1. AuSeO3 (P-1): DFT-HSE06 calculated band gap of the monolayer 2.19 eV
2. LuSBr (Pmmn): r2SCAN+rVV10 calculated band gap of the monolayer 3.31 eV
3. CeS3 (P21/m): DFT-HSE06 calculated band gap of the monolayer 1.70 eV
4. vanadium molybdenum oxide V2Mo2O11 (R-3m): r2SCAN+rVV10 calculated band gap of the monolayer 1.09 eV